When the (10-10) facet of FePd [P63/mmc] (9.3 Å thick) is calculated with DFT-PBEsol, the ⟨d_NN⟩ is 2.545 Å, the z_max − z_min of the slab's atomic positions is 7.861 Å and the shortest interatomic distance is 2.445 Å.
We ran DFT-PBE on the (100) facet of ordered ZnS0.8Te0.2 [I-4m2] (7.9 Å thick) and found that its ⟨d_NN⟩ is 2.340 Å, its z_max − z_min of the slab's atomic positions is 6.803 Å and its shortest interatomic distance is 2.290 Å.
We ran DFT-PBE on the (111) facet of L12 PtNi3 [Pm-3m] (8.4 Å thick) and found that its ⟨d_NN⟩ is 2.542 Å, its z_max − z_min of the slab's atomic positions is 6.346 Å and its shortest interatomic distance is 2.525 Å.
When the (110) facet of zinc-blende FeN (10.5 Å thick) is calculated with DFT-PBE, the ⟨d_NN⟩ is 1.799 Å, the z_max − z_min of the slab's atomic positions is 9.106 Å and the shortest interatomic distance is 1.741 Å.
When the (10-10) facet of dhcp Al (9.9 Å thick) is calculated with DFT-PBE, the ⟨d_NN⟩ is 2.832 Å, the z_max − z_min of the slab's atomic positions is 8.907 Å and the shortest interatomic distance is 2.822 Å.
We ran DFT-PBE on the (110) facet of B1 ZnO (10.7 Å thick) and found that its ⟨d_NN⟩ is 2.093 Å, its z_max − z_min of the slab's atomic positions is 9.052 Å and its shortest interatomic distance is 2.047 Å.
When the (11-20) surface of Li3As [P6/mmm] (11.3 Å film) is calculated with DFT-PBE, the ⟨d_NN⟩ is 2.467 Å, the z_max − z_min of the slab's atomic positions is 9.223 Å and the shortest interatomic distance is 2.401 Å.
When the (010) facet of C54-TiSi2 (10.2 Å thick) is calculated with DFT-PBEsol, the ⟨d_NN⟩ is 2.508 Å, the z_max − z_min of the slab's atomic positions is 9.256 Å and the shortest interatomic distance is 2.484 Å.
When the (110) facet of NbRu2Al [P4/mmm] (8.8 Å thick) is calculated with DFT-PBE, the ⟨d_NN⟩ is 2.604 Å, the z_max − z_min of the slab's atomic positions is 6.738 Å and the shortest interatomic distance is 2.542 Å.
We ran DFT-PBEsol on the (110) facet of zinc-blende CuBr (3.9 Å thick) and found that its ⟨d_NN⟩ is 2.343 Å, its z_max − z_min of the slab's atomic positions is 2.327 Å and its shortest interatomic distance is 2.343 Å.
When the (110) facet of TiMoSi4 [F222] (4.1 Å thick) is calculated with DFT-PBE, the ⟨d_NN⟩ is 2.442 Å, the z_max − z_min of the slab's atomic positions is 3.406 Å and the shortest interatomic distance is 2.393 Å.
When a (001)-oriented film of ordered Hf0.5Zr0.5Si (around 12 Å in thickness, indices relative to the ordered structure's axes, outermost Zr exchanged for Ti) is calculated with DFT-PBEsol, the ⟨d_NN⟩ is 2.537 Å, the height difference Δz between the highest and lowest atoms is 10.87 Å and the nearest-neighbor distance between a substituted site and the rest of the film is 2.481 Å.
When the (11-20) facet of CuPt-type In0.5Ga0.5P (4.0 Å thick) is calculated with DFT-PBEsol, the ⟨d_NN⟩ is 2.296 Å, the z_max − z_min of the slab's atomic positions is 2.901 Å and the shortest interatomic distance is 2.196 Å.
We ran DFT-PBE on the (11-20) facet of AgGaSbCl [R3m] (8.7 Å thick) and found that its ⟨d_NN⟩ is 2.505 Å, its z_max − z_min of the slab's atomic positions is 7.379 Å and its shortest interatomic distance is 2.298 Å.
When the (100) surface of PtNiSi2 [Pmn21] (3.5 Å film) is calculated with DFT-PBE, the ⟨d_NN⟩ is 2.248 Å, the z_max − z_min of the slab's atomic positions is 1.782 Å and the shortest interatomic distance is 2.201 Å.
When the (11-20) facet of SrMn2P2 [P-3m1] (3.8 Å thick) is calculated with DFT-PBEsol, the ⟨d_NN⟩ is 2.370 Å, the z_max − z_min of the slab's atomic positions is 2.263 Å and the shortest interatomic distance is 2.225 Å.
When the (010) facet of CoNiSi2 [Pmn21] (5.2 Å thick) is calculated with DFT-PBE, the ⟨d_NN⟩ is 2.280 Å, the z_max − z_min of the slab's atomic positions is 4.332 Å and the shortest interatomic distance is 2.268 Å.
When the (110) surface of RuGe [Pm-3m] (8.5 Å film) is calculated with DFT-r2SCAN, the ⟨d_NN⟩ is 2.558 Å, the z_max − z_min of the slab's atomic positions is 6.506 Å and the shortest interatomic distance is 2.514 Å.
We ran DFT-PBEsol on the (001) facet of PdSeS [P21/c] (11.1 Å thick) and found that its ⟨d_NN⟩ is 2.269 Å, its z_max − z_min of the slab's atomic positions is 9.353 Å and its shortest interatomic distance is 2.059 Å.
When the (100) facet of NaNO2 [Imm2] (5.3 Å thick) is calculated with DFT-PBEsol, the ⟨d_NN⟩ is 1.547 Å, the z_max − z_min of the slab's atomic positions is 3.576 Å and the shortest interatomic distance is 1.258 Å.
When a free-standing 2D crystal of HfNb3S8 [P-3m1] (2 ML) is calculated with PBE+D3(BJ), the ⟨d_NN⟩ is 2.479 Å, the height difference Δz between the highest and lowest atoms is 8.843 Å and the average interlayer spacing is 5.766 Å.
When the (11-20) facet of L11 NiCu (3.7 Å thick) is calculated with DFT-PBEsol, the ⟨d_NN⟩ is 2.365 Å, the z_max − z_min of the slab's atomic positions is 2.424 Å and the shortest interatomic distance is 2.249 Å.
We ran DFT-PBEsol on a (111)-oriented film of PtIn2 (t ≈ 15 Å, outermost In atoms replaced with Sn) and found that its ⟨d_NN⟩ is 2.749 Å, its height difference Δz between the highest and lowest atoms is 12.75 Å and its nearest-neighbor distance between a substituted site and the rest of the film is 2.742 Å.
We ran DFT-PBE on the (110) surface of LiMg2Ag [Fm-3m] (7.1 Å film) and found that its ⟨d_NN⟩ is 2.847 Å, its z_max − z_min of the slab's atomic positions is 5.331 Å and its shortest interatomic distance is 2.787 Å.